Simulation summary

Within r2SCAN+rVV10, HNEtMe adsorbed on Si(100)-(2×1), with one H on each dimer atom (coverage 0.85 per nm², intact) (remark: not checked against measurements) is found to have an adsorption energy (negative if bound) of -0.32 eV. Within r²SCAN, a N–N defect pair (N_i–N_i) in 2H-AlN (most stable geometry for each charge state) (remark: not checked against measurements) is found to have a lowest principal value of the elastic dipole (positive if it expands the crystal) (charge 0) of 15.9 eV, a middle principal value of the elastic dipole (positive if it expands the crystal) (charge 0) of 19.6 eV and a highest principal value of the elastic dipole (positive if it expands the crystal) (charge 0) of 35.7 eV. A C atom (bonded to 3 H and C) of intact adsorbed Si(nPr)Cl3 on bare (110)-oriented molybdenum surface (areal coverage of 0.89 per square nanometer) was studied in r2SCAN ΔSCF on r2SCAN+rVV10 geometries (remark: its lab check passed, but had no case like this; at best metastable, as a reacted form is lower), where its core-level C 1s binding energy (from the Fermi level, calibrated to one measured line) equals 284.88 eV. the gas-phase dissociative ionization e⁻ + SbEt → Sb + C2H5⁺ + 2 e⁻ was studied in CCSD(T)//ωB97X-D3(BJ) (remark: not checked against measurements), where its thermochemical threshold energy at 0 K equals 9.92 eV. The reaction Si-O + HF → Si-F + H-O of one molecule with one Si-O bond in phosphosilicate glass (PSG) with P:Si = 1:8 (Si32P4O74 model) (once the molecule has reacted with one 1.63 Å bond between the attacked Si (bonded to 4 O) and the leaving O (bonded to 2 Si, bond angle 127°), selected for its low transition state) was studied in r2SCAN+rVV10 (remark: the glass is a bond-switching model), where its distance from the attacked Si to the leaving O equals 2.76 Å, its distance from the attacked Si to the molecule's F equals 1.59 Å, its distance from the molecule's F to the transferred H equals 2.00 Å and its distance from the leaving O to the transferred H equals 0.97 Å. The reaction O-H* + Hf(OtBu)4 → O-Hf(OtBu)3* + tBuOH (Hf(OtBu)4 = tetrakis(tert-butoxo)hafnium) at a full inhibitor layer of (dimethylamino)trimethylsilane (bound by SiMe3(NMe2) + H* → SiC3H9* + C2H7N; 2.5 per nm²), less one molecule per cell, on amorphous HfO2 with 6.7 OH/nm² (slab cell with a surface area of 1.19 nm²) was studied in r2SCAN+rVV10 (remark: not checked against measurements; crowded by its periodic images; one patch of a glass that a learned potential made), where its activation barrier (from the adsorbed state) equals 1.53 eV. A Ga atom (bonded to 5 O; 3.44 Å from the defect) at an O vacancy holding one H (charge -1; as H on metal; the missing O was bonded to 3 Ga; nearest metals Ga at 1.8 Å, Ga at 1.9 Å, Ga at 2.3 Å, Zn at 3.1 Å and Zn at 3.2 Å) in amorphous gallium-zinc oxide (1:1 Ga:Zn) was studied in r²SCAN (remark: such values missed their lab check; a learned potential made the glass; metals trap two of the electrons, and in HSE06 such forms are almost never as stable as charge +1), where its quadrupole coupling C_Q of ⁷¹Ga equals 15.1 MHz and its field-gradient asymmetry η equals 0.32. the cyclo[CCCCHCHCH] ring on Si-terminated WSi2(112) (tetragonal phase) was studied in r2SCAN+rVV10//rev-vdW-DF2 (remark: the same calculation in rev-vdW-DF2 missed its lab check), where its formation energy (against CH4(g) and H2(g)) equals 7.55 eV. An O atom (neighbours In at 2.06 Å (which has 5 O), In at 2.07 Å (6 O), In at 2.12 Å (6 O)) in In2O3 in the amorphous state (quenched structure 4, no defects) was studied in HSE06 ΔSCF on r2SCAN geometries (remark: not checked against measurements; a learned potential made the glass), where its core-level O 1s binding-energy shift (relative to its element's mean in the defect-free film) equals -0.49 eV. An In atom (neighbours O at 2.09, 2.13, 2.15, 2.20 and 2.28 Å; nearest metal Zn at 3.10 Å; 7.05 Å from the defect) at an O vacancy holding one H (charge 0; as H on metal; the missing O was bonded to 1 In and 3 Ga; nearest metals Ga at 1.8 Å, Ga at 2.0 Å, Ga at 2.4 Å, In at 2.5 Å and Ga at 3.3 Å) in amorphous In-Ga-Zn oxide (In:Ga:Zn = 1:4:1) was studied in HSE06 on r2SCAN geometries (remark: not checked against measurements; a learned potential made the glass; this method's Ga and In couplings were 30 to 70% too small in two measured radicals; the isotropic part lacks core polarization; this form is never the stable one in HSE06), where its isotropic ¹¹⁵In hyperfine coupling equals 133 MHz, its principal ¹¹⁵In hyperfine value (smallest in size) equals 129 MHz, its principal ¹¹⁵In hyperfine value (middle in size) equals 129 MHz and its principal ¹¹⁵In hyperfine value (largest in size) equals 140 MHz. An O atom (bonded to 3 In; 2.98 Å from the defect) at an O vacancy holding one H (charge +1; as H on metal; the missing O was bonded to 1 In and 2 Zn; nearest metals In at 1.8 Å, Zn at 2.1 Å, Zn at 2.7 Å, In at 3.6 Å and In at 3.6 Å) in amorphous indium-zinc oxide (5:1 In:Zn) was studied in r²SCAN (remark: not checked against measurements; a learned potential made the glass; without the cell's charged background, about 0.2 eV higher per unit of positive charge; with the core hole its sign may differ), where its initial-state O 1s binding-energy shift (relative to its element's mean in the defect-free film) equals 0.11 eV and its initial-state O 1s binding-energy shift (relative to the same atom without the defect) equals 0.23 eV. the gas-phase reaction SeI2 + H2O → SeI(OH) + HI was studied in r2SCAN-D4//PBE0-D3(BJ) (remark: not checked against measurements), where its reaction enthalpy at 298 K equals 93.1 kJ/mol.